a Σ13(320) CSL boundary in Mo with solute S placed interstitially at site no. 1 was studied in PET-MAD (a learned potential), where its E_seg per defect equals -2.08 eV and its GB expansion eGB equals 0.418 Å.

the As diffusion hop via O-Ge-O, with Ge on the Si⁴⁺ site, in SiO₂/Si(001) interface model A (around site 28, ∠Si-O-Si = 148° and 148°) was studied in PET-MAD (a learned potential), where its energy difference for the hop (final minus initial) equals 0.114 eV and its activation barrier Ea for the diffusion jump equals 0.962 eV.

As for Si in the film (site 8, with 3 Ti, 1 Ge and 1 Si as neighbours) at a contact of amorphous Ti0.50(Si,Ge)0.50 on Si0.5Ge0.5, sample 7 was studied in a tunnelling model on r2SCAN (VASP, relaxed), where its log10 of the specific contact resistivity in Ω·cm² equals -9.08.

B hopping along Si⁰-Si²⁺-O at a Si(001)/SiO2 interface, model B (entry 72: Si-Si 2.32 Å, Si-O-Si 174°) was studied in PET-MAD (a learned potential), where its energy difference for the hop (final minus initial) equals -0.158 eV and its activation barrier Ea for the diffusion jump equals 0.799 eV.

Sn for Si in plane 1 (site 2, with 1 Ti, 2 Ge and 2 Si as neighbours) at a contact of amorphous Ti0.50(Si,Ge)0.50 on Si0.5Ge0.5, sample 9 was studied in r2SCAN (our DFT code, on VASP's structure, spin orbit: False), where its dopant segregation energy referenced to the bulk equals -0.355 eV and its ΔΦBn equals 0.0635 eV.

the monolayer Pt/Ru(0001) surface with oxygen adsorbed from 1 L of O₂ at 350 K was studied in kinetic Monte Carlo on BEEF-vdW (Quantum ESPRESSO), where its O_ads coverage equals 0.00 ML.

the pathway for AlF insertion into the H₃Sn-AsH₂ bond was studied in ωB97M-V (PySCF, def2-TZVPD), where its prereactive complex binding energy equals 12.28 kJ mol⁻¹, its E(TS) − E(separated reactants) for insertion equals 89.54 kJ mol⁻¹ and its energy change of the reaction equals -81.34 kJ mol⁻¹.

an O adlayer on a monolayer Re film on Pd(111) under an imposed strain of -4.9% was studied in the mean of r2SCAN and BEEF-vdW, where its adsorption energy of atomic oxygen at 1/4 monolayer coverage equals -3.19 eV, its oxygen adsorption energy for the coverage step from 1/4 to 1/2 ML equals -3.00 eV, its adsorption energy E_ads of the O added between 1/2 and 1 ML equals -2.68 eV, its work function change at 1/4 ML equals 0.03 eV, its ν⊥(O) at 1/4 ML equals 569 cm⁻¹ and its energy of surface–subsurface layer interchange in the presence of chemisorbed O equals 0.70 eV/atom.